Simulation summary

## the gas-phase dissociation SnClBr3 → SnBr3 + Cl
ωB97M-V//ωB97X-D3(BJ) results
remark: not checked against measurements
bond dissociation energy at 0 K: 3.49 eV

## splitting of a free WSCl4 molecule into neutral WCl4 and S fragments
CCSD(T)//ωB97X-D3(BJ) results
remark: not checked against measurements; some of this molecule's thresholds have a large triples correction
bond dissociation energy at 0 K: 4.10 eV

## the gas-phase dissociation SiHMe(OEt) → SiH(OEt) + CH3
B2GP-PLYP-D3(BJ)//ωB97X-D3(BJ) results
remark: not checked against measurements
bond dissociation energy at 0 K: 2.23 eV

## loss of CO from W(CO)3 to give W(CO)2 in the gas phase
ωB97M-V//ωB97X-D3(BJ) results
remark: not checked against measurements
bond dissociation energy at 0 K: 2.59 eV